Computed values

LDA (VWN) gives Lu2N [R-3m] a density of states within about 0.2 eV of the Fermi level of 0.622 states/eV per atom and a mean Fermi velocity of 3.707 10⁵ m/s.